Simulation summary

r²SCAN gives Ti3PdC2 (P63/mmc) a relative spread of the superconducting gap over the Fermi surface (r2SCAN, with any SOC correction) of 38 %, a clean-limit London penetration depth (r2SCAN, with any spin-orbit correction) of 69 nm, a r2SCAN superconducting coherence length in the clean limit, including any spin-orbit correction of 95 nm, a λ⟨ω²⟩ (r2SCAN, with any SOC correction) of 710 meV² and an Allen–Dynes logarithmic average frequency of 21.8 meV.
r²SCAN gives ordered YSe0.2S0.8 (I4/m) a relative spread of the superconducting gap over the Fermi surface (r2SCAN, with any SOC correction) of 69 %, a clean-limit London penetration depth (r2SCAN, with any spin-orbit correction) of 45 nm, a r2SCAN superconducting coherence length in the clean limit, including any spin-orbit correction of 139 nm, a λ⟨ω²⟩ (r2SCAN, with any SOC correction) of 200 meV² and an ω_log (r2SCAN, with any SOC correction) of 13.1 meV.
r²SCAN predicts that Sc2TiN3 (I4/mmm) has a relative spread of the superconducting gap over the Fermi surface (r2SCAN, with any SOC correction) of 319 %, a clean-limit London penetration depth (r2SCAN, with any spin-orbit correction) of 47 nm, a r2SCAN superconducting coherence length in the clean limit, including any spin-orbit correction of 506 nm, a λ⟨ω²⟩ (r2SCAN, with any SOC correction) of 841 meV², an ω_log (r2SCAN, with any SOC correction) of 34.7 meV and a Jd (clean limit) of 8.8 MA/cm².
r²SCAN predicts that MgAgIn14 (P4/mmm) has a relative spread of the superconducting gap over the Fermi surface (r2SCAN, with any SOC correction) of 26 %, a clean-limit London penetration depth (r2SCAN, with any spin-orbit correction) of 37 nm, a ξ_clean of 223 nm, a λ⟨ω²⟩ (r2SCAN, with any SOC correction) of 53 meV² and an ω_log (r2SCAN, with any SOC correction) of 4.9 meV.
r²SCAN predicts that indium(I) selenide (In2Se) (P-3m1) has a relative spread of the superconducting gap over the Fermi surface (r2SCAN, with any SOC correction) of 29 %, a clean-limit London penetration depth (r2SCAN, with any spin-orbit correction) of 55 nm, a r2SCAN superconducting coherence length in the clean limit, including any spin-orbit correction of 301 nm, a λ⟨ω²⟩ (r2SCAN, with any SOC correction) of 65 meV², an ω_log (r2SCAN, with any SOC correction) of 8.2 meV and a Jd (clean limit) of 10.9 MA/cm².
r²SCAN gives SrPd2Ga2 (P4/nmm) a relative spread of the superconducting gap over the Fermi surface (r2SCAN, with any SOC correction) of 58 %, a clean-limit London penetration depth (r2SCAN, with any spin-orbit correction) of 50 nm, a r2SCAN superconducting coherence length in the clean limit, including any spin-orbit correction of 386 nm, a λ⟨ω²⟩ (r2SCAN, with any SOC correction) of 77 meV² and an ω_log (r2SCAN, with any SOC correction) of 7.3 meV.
r²SCAN gives dysprosium monoselenide (DySe) (Fm-3m) a relative spread of the superconducting gap over the Fermi surface (r2SCAN, with any SOC correction) of 67 %, a clean-limit London penetration depth (r2SCAN, with any spin-orbit correction) of 41 nm, a ξ_clean of 127 nm, a λ⟨ω²⟩ (r2SCAN, with any SOC correction) of 100 meV² and an ω_log (r2SCAN, with any SOC correction) of 8.2 meV.
r²SCAN predicts that TiNb5C5 (C2/m) has a relative spread of the superconducting gap over the Fermi surface (r2SCAN, with any SOC correction) of 80 %, a clean-limit London penetration depth (r2SCAN, with any spin-orbit correction) of 67 nm, a r2SCAN superconducting coherence length in the clean limit, including any spin-orbit correction of 229 nm, a λ⟨ω²⟩ (r2SCAN, with any SOC correction) of 885 meV², an ω_log (r2SCAN, with any SOC correction) of 30.8 meV and a Jd (clean limit) of 9.9 MA/cm².
r²SCAN gives Y3InN2 (P63/mmc) a relative spread of the superconducting gap over the Fermi surface (r2SCAN, with any SOC correction) of 239 %, a clean-limit London penetration depth of 63 nm, a r2SCAN superconducting coherence length in the clean limit, including any spin-orbit correction of 458 nm, a λ⟨ω²⟩ (r2SCAN, with any SOC correction) of 253 meV² and an ω_log (r2SCAN, with any SOC correction) of 10.8 meV.
r²SCAN predicts that SrLaGa3 (Cmcm) has a relative spread of the superconducting gap over the Fermi surface (r2SCAN, with any SOC correction) of 36 %, a clean-limit London penetration depth (r2SCAN, with any spin-orbit correction) of 91 nm, a r2SCAN superconducting coherence length in the clean limit, including any spin-orbit correction of 345 nm, a λ × mean-squared phonon energy of 83.1 meV² and an ω_log (r2SCAN, with any SOC correction) of 11.1 meV.
r²SCAN gives NaCl-type lanthanum monoxide a relative spread of the superconducting gap over the Fermi surface (r2SCAN, with any SOC correction) of 22 %, a clean-limit London penetration depth (r2SCAN, with any spin-orbit correction) of 43 nm, a ξ_clean of 35 nm, a λ⟨ω²⟩ (r2SCAN, with any SOC correction) of 444 meV² and an ω_log (r2SCAN, with any SOC correction) of 15.1 meV.
r²SCAN gives Zr2GeN (P63/mmc) a relative spread of the superconducting gap over the Fermi surface (r2SCAN, with any SOC correction) of 65 %, a clean-limit London penetration depth (r2SCAN, with any spin-orbit correction) of 44 nm, a r2SCAN superconducting coherence length in the clean limit, including any spin-orbit correction of 165 nm, a λ⟨ω²⟩ (r2SCAN, with any SOC correction) of 440 meV² and an ω_log (r2SCAN, with any SOC correction) of 16.3 meV.